First-principles data

Mg4IrCu [I422], at 2.5 GPa; vdW-DF-cx; electronic DOS in a window of about ±0.2 eV centered on the Fermi energy 0.223 states/eV per atom
beta-dialuminium titanium pentaoxide [No. 63]; HSE06; computed bandgap energy 4.84 eV
Ag3Al2GaSe6 [No. 157]; PET-OMat-S (machine-learned potential); E_form -0.45 eV atom⁻¹
AsGa2O8Ta [No. 65], -2.4% isotropic strain within the (010) plane; PBEsol; total energy per atom referenced to zero strain 23.45 meV atom⁻¹; direction-averaged in-plane stress σ_ip (positive for tension) -16.02 GPa
AsGa2PSe6Te2 [No. 1]; LDA (remark: doubtful: it includes the strain energy of another functional's geometry); E_form -0.14 eV atom⁻¹
ordered K0.5Na0.5LiTe [No. 99]; WC; E_form -1.02 eV atom⁻¹
SrPd2GeP [I4mm]; r2SCAN; mean atomic volume 18.7 Å^3/atom
CsIO6Si [No. 149]; HSE06; E_form -1.37 eV atom⁻¹
ordered Zr0.5Ti2.5GaN [No. 38]; r2SCAN; density 5.847 g cm⁻³; average nearest-neighbor distance 2.226 angstrom; lattice parameter a 8.486 angstrom; b-axis lattice constant 3.134 angstrom; cell length c 10.64 angstrom; average Ti-site bond length (2 nearest neighbors) 2.088 angstrom
Cu2Al3 [P-3m1], +1% uniaxial strain along [11-20]; TM; electronic DOS in a window of about ±0.2 eV centered on the Fermi energy 0.243 states/eV per atom; total energy per atom referenced to zero strain 0.211 meV atom⁻¹; uniaxial stress (+ tensile, − compressive) 1.211 GPa
Li4Ge4AsP3 [R3m]; HSE06; electron effective mass 0.30 m₀
AuPt2Zn3 [No. 123], at 4.5 gigapascals; PBEsol; electronic DOS in a window of about ±0.2 eV centered on the Fermi energy 0.259 states/eV per atom
HfS3 [P21/m], +3% uniaxial strain along [100], other dimensions held; rVV10; lowest Γ-point phonon frequency excluding acoustic modes (imaginary reported as negative) 61.11 cm⁻¹
CaCl6GeNa2 [No. 146]; vdW-DF-C09; bulk elastic modulus 35 GPa
ordered BaMg0.5Cd0.5Pt2In [No. 21]; r2SCAN; computed bandgap energy 0.00 eV
Ag4GeNi4 [No. 139]; MACE-MPA-0 (machine-learned potential); c44 55.63 GPa; Hill-averaged Poisson ratio 0.351; polycrystalline longitudinal sound velocity 4.133 km s⁻¹; polycrystalline transverse sound velocity 1.980 km s⁻¹; Debye temperature (elastic) 271.4 K
hexagonal close-packed elemental ruthenium, [1-100] axis strained uniaxially by -2%; PBEsol (remark: doubtful); total energy per atom referenced to zero strain 9.195 meV atom⁻¹
BaSrIr2Ge6 [Amm2]; r2SCAN; electronic DOS in a window of about ±0.4 eV centered on the Fermi energy 0.372 states/eV per atom; max. Γ phonon freq. (computed cell) 237.6 cm⁻¹; alloy formation enthalpy from the I4mm parent compounds BaIrGe3 and SrIrGe3 2.218 meV atom⁻¹
ScZrTaO6 [P42nm], -2.4% biaxial strain in the (001) plane; PBEsol (remark: without LO-TO splitting); maximum zone-center phonon frequency (no LO-TO splitting) 855 cm⁻¹
InAlSe2 [C2/c]; HSE06; avg. distance from Al to its 4 NNs 2.402 angstrom
zinc-blende InP [F-43m], +3.6% shear strain between [001] and [110]; GFN1-xTB (tight binding); lowest Γ-point phonon frequency excluding acoustic modes (imaginary reported as negative) 329.0 cm⁻¹
GaO2PS2 [No. 1]; WC; mean atomic volume 18.4 Å^3/atom
AlNiRuSc [No. 216]; r2SCAN; E_form -0.69 eV atom⁻¹
NiIn2 [Fm-3m]; r2SCAN; density 8.174 g cm⁻³; average nearest-neighbor distance 2.669 angstrom; lattice parameter a 6.165 angstrom; average Ni-site bond length (8 nearest neighbors) 2.669 angstrom
F6InY [No. 225]; r2SCAN (remark: without LO-TO splitting); maximum zone-center phonon frequency (no LO-TO splitting) 618 cm⁻¹
Ag2Cl6PbSn [No. 146]; HSE06; E_form -0.92 eV atom⁻¹
Zr2In [P63/mmc]; MACE-MPA-0 (machine-learned potential); lowest Γ-point phonon frequency excluding acoustic modes (imaginary reported as negative) 67.81 cm⁻¹
AgAlS2 (silver thioaluminate) [No. 166]; RPA@r²SCAN; E_form -0.98 eV atom⁻¹
AuO2Sc [No. 194]; MACE-MPA-0 (machine-learned potential); mean atomic volume 14.2 Å^3/atom
CuGe2PdSc [No. 119], (001) biaxial strain, ε_∥ = -3.6%, ε_⊥ = 0; PBEsol; electronic DOS in a window of about ±0.2 eV centered on the Fermi energy 0.358 states/eV per atom; total energy per atom referenced to zero strain 36.54 meV atom⁻¹; direction-averaged in-plane stress σ_ip (positive for tension) -11.01 GPa
ordered Mg0.5Zn0.5S0.625Se0.375 [No. 156]; r²SCANh; computed minimum direct band gap 2.889 eV
ordered Cu2HgSi0.5Ge0.5S4 [No. 6], [100] axis strained uniaxially by +1%; HSE06; mean atomic volume 20.0 Å^3/atom